With HSEsol, we obtain for Zr3SeS2H3Cl3 [Cm] (remark: doubtful: it includes the strain energy of another functional's geometry) an energy relative to the composition-weighted average of ZrSHCl and ZrSeHCl in their R3m forms of 0.143 meV atom⁻¹.